With r2SCAN ΔSCF on r2SCAN+rVV10 geometries, we obtain for a surface Cu atom (bonded to H and 8 Cu, and to Cl of the adsorbate; 0.1 Å above the adsorbate-free surface's top heavy atom) beside reacted HCl (split into Cl (on Cu) and H (on Cu)) on clean (100) surface of copper (at a coverage of 0.99/nm²) (remark: other products may be lower) a Cu 2p3/2 BE (vs. E$_F$, one-point calibration to experiment) of 932.68 eV, a binding energy offset of the copper 2p3/2 photoemission peak from the substrate's own peak of -0.12 eV, a Cu 2p3/2 initial-state shift vs. the substrate line of -0.39 eV and a final-state contribution to the Cu 2p3/2 core-level shift relative to the substrate peak of 0.27 eV.